formula & case & method & remark & segregation energy from a substitutional site in bulk Rh (negative if bound) (most stable site) [eV] \\
\hline
Mo at a Σ = 5 (001) twist boundary in fcc Rh & area per solute atom of 0.72 nm² & RPBE & the same calculation in r2SCAN missed its lab check & -0.15 \\